First-principles data

crystal, space group, system, method, remark, result
PdBaO3, P63/mmc, -, BEEF-vdW, doubtful, hole mass (harmonic mean over directions) 2.870 m_e
C6H14O5, C2, 3 GPa, optB88-vdW, -, hole mass (harmonic mean over directions) 2.154 m_e
C18H12N4, P-1, -, vdW-DF2, doubtful, hole mass (harmonic mean over directions) 0.934 m_e
Cs3PO2S2, Imm2, -, vdW-DF3-opt1, -, hole mass (harmonic mean over directions) 1.479 m_e
C16H28N2O2Hg, C2, -, r²SCAN+D3(BJ), -, hole mass (harmonic mean over directions) 4.688 m_e
V2CaO6, C2/m, -0.5% [010] uniaxial strain, r2SCAN, doubtful, hole mass (harmonic mean over directions) 3.332 m_e
Ga2MgS2Se2, P1, -, PBEsol, -, hole mass (harmonic mean over directions) 0.775 m_e; shear modulus (Hill average) 20.12 GPa; Young's modulus (Hill average) 51.24 GPa; Poisson's ratio (Hill average) 0.274; longitudinal speed of sound in a polycrystal 4.060 km/s
Sc2Sr2O5, P4/mmm, -, LDA, -, hole mass (harmonic mean over directions) 1.162 m_e
Sr3As2, P-3m1, -, TASK, -, hole mass (harmonic mean over directions) 0.490 m_e
ordered Pb2SnS0.5Te2.5, P3m1, -, optB88-vdW, doubtful, hole mass (harmonic mean over directions) 0.082 m_e
ordered Hg0.25Zn0.75S, P3m1, "under biaxial strain of +2% in the (0001) plane, other dimensions fixed", TASK, -, hole mass (harmonic mean over directions) 0.595 m_e
C6H8O4, P1, +2.4% biaxial strain in the (010) plane, rVV10, doubtful, hole mass (harmonic mean over directions) 4.529 m_e